Simulation summary

| formula | symmetry | theory | remark | result |
|---|---|---|---|---|
| AlB | R-3m | r2SCAN+rVV10 | - | theoretical band gap 0.00 eV |
| Co3Ga | Fm-3m | PBEsol | doubtful | atomic volume 11.0 Å3/atom |
| Li12SbAs3 | Pm-3m | LDA | - | effective mass of electrons 0.35 m₀ |
| LaLu3O6 | Pmn21 | PBEsol | - | atomic volume 12.7 Å3/atom |